DFT results

crystal & space group & case & method & calculated bandgap [eV] \\
\hline
Ga3Al2Bi3Sb2 & C2 & +2.4% biaxial strain in the (001) plane, other dimensions held & HSE06 hybrid DFT & 0.0 \\
AuAg$_2$Zn & I4/mmm & - & HSE06 hybrid DFT & 0.0 \\
La$_2$YFe$_3$Si$_6$ & C2/m & - & SG4 & 0.0 \\
LaCuO3 & R-3c & +2.4% uniaxial strain along [0001], other dimensions held & HSE06 hybrid DFT & 0.0 \\
PtPdSe$_4$ & C2/m & +1.5% biaxial strain parallel to (100), zero out-of-plane strain & HSE06+D3(BJ) & 0.0 \\
BiAlF6 & R-3 & at 12 GPa & r2SCAN meta-GGA & 5.8 \\
Sc$_2$InGaO$_6$ & P$\bar{3}$m1 & pressure: 3 GPa & r2SCAN+D3(BJ) & 2.9 \\
B$_2$PSb & R3m & ε$_{biax}$ = +1.5% in the (11$\bar{2}$0) plane & PBEsol+D3 & 0.2 \\
Sr$_2$AuP & Fm$\bar{3}$m & - & DFT (PBEsol) & 0.5 \\
RbAcTe2 & P63/mmc & - & EV93 & 2.3 \\
SnPb$_3$Se$_2$Te$_2$ & R3m & - & HISS & 0.8 \\
HfAuGa & F-43m & - & HSE06 hybrid DFT & 0.8 \\
CsK$_4$H$_5$ & C2/m & - & HSE06 hybrid DFT & 3.9 \\
ZrRuPdGa & F$\bar{4}$3m & - & HSE06 hybrid DFT & 0.0 \\
TiSnO$_4$ & I4$_1$/amd & - & DFT (PBEsol) & 2.7 \\
CsZn2BO3Cl2 & R32 & -1% biaxial strain in the (0001) plane & TASK & 6.0 \\
KGaGe & P6$_3$/mmc & - & BEEF-vdW & 0.0 \\
MgTlAsCl$_6$ & P312 & with the lattice vectors of MgTlSbCl$_6$ & mBJ & 3.9 \\
gamma′-Pt$_3$Al & - & - & WC & 0.0 \\
AlB$_3$P$_4$ & Cm & +1.6% biaxial strain parallel to (010), zero out-of-plane strain & M06-SX & 1.1 \\
Nb$_2$VRh & Ama2 & - & PBEsol+DMFT & 0.0 \\
Pb$_3$CdSnS$_5$ & R3m & uniaxial strain ε = +0.5% along [0001] & RS-DDH & 0.6 \\
HfTeH2 & R-3m & - & HSE06+D3(BJ) & 0.4 \\
NaLuO$_2$ & P6$_3$/mmc & pressure: 2 GPa & r2SCAN meta-GGA & 4.2 \\